orthorhombic Ga₂InSb₃ [Cmc2₁] / PBEsol / density: 5.631 g/cm3 / mean distance to the closest neighbouring atom: 2.675 Å / a: 13.20 Å / unit cell dimension b: 7.630 Å / unit cell dimension c: 7.254 Å / ⟨dNN⟩ (Sb site, 4-fold coordination): 2.707 Å
tetragonal InSc₂YN₄ [P4mm] / HSE06 / calculated minimum direct band gap: 1.416 eV
cubic PbCsBr₃, pressure: 0.5 GPa / PBE / a: 5.959 Å / density: 4.549 g/cm3 / mean distance to the closest neighbouring atom: 3.226 Å / d_min(Pb–first shell): 2.980 Å / longest Pb–neighbour distance in the first coordination sphere: 2.980 Å / volumetric strain: -2.494 %; vs experimental value: PbCsBr3 (orthorhombic, Pnma) at ambient pressure: density = 4.87 g/cm³ (300 K); PbCsBr3 (perovskite, Pm-3m) at ambient pressure: a = 5.874 Å (high-temperature form)
monoclinic VTa₃O₁₀ [Pm], (001) biaxial strain, ε = -1.5% / PET-MAD-S 1.6 (machine-learned potential) / atomic volume: 13.1 Å³ per atom
ZrS2 [P42/nmc] / MACE-MPA-0 (machine-learned potential) / atomic volume: 21.0 Å³ per atom
hexagonal ReWS₂Se₂ [P6̄m2] / PBEsol (remark: doubtful: it includes the strain energy of another functional's geometry) / ΔHf: -0.46 eV per atom
orthorhombic ordered HgS₀.₂₅Te₀.₇₅ [Pmm2] / r²SCAN / atomic volume: 33.0 Å³ per atom
NbWO4 [Cmmm], +1.6% uniaxial strain along [010] / r²SCAN / electronic DOS in a window of about ±0.2 eV centered on the Fermi energy: 0.458 states/eV per atom
sulvanite-type TaCu₃S₄ / PBE / total (electronic + ionic) dielectric constant: 6.3
Hg2Zn3S4Se [R3m] / PET-OMAD-S (machine-learned potential) / lowest optical-branch frequency at the BZ center (negative for an imaginary mode): 21.50 1/cm
monoclinic Al₆NbMo [C2/m], pressure: 8 GPa / PBE / calculated bandgap: 0.00 eV
tetragonal Cu₂NiCo [P4mm] / LDA / ΔHf: 0.04 eV per atom
rutile GeO2 [P42/mnm] / HSE06 / calculated minimum direct band gap: 3.533 eV; vs experimental value: band gap = 4.6 eV (rutile)
rhombohedral InGaO₃ [R3c], fixed ScInO₃ cell / PBEsol / mean distance to the closest neighbouring atom: 2.016 Å / ⟨dNN⟩ (Ga site, 6-fold coordination): 2.112 Å
HgI [P63mc] / SevenNet-0 (machine-learned potential) (remark: doubtful: it includes the strain energy of another functional's geometry) / structural energy difference relative to the I4/mmm form: 210.6 meV atom⁻¹
trigonal Y₂O₂Se [P3̄m1], uniaxial strain ε = +2% along [0001] / GW (G0W0@PBE) / calculated minimum direct band gap: 3.525 eV